First-principles data

Compound & Space group & Theory & Remark & RI & Δn \\
\hline
rock-salt CaS & Fm-3m & PBE & of the electrons alone, at long wavelengths & 2.23 & 0.000 \\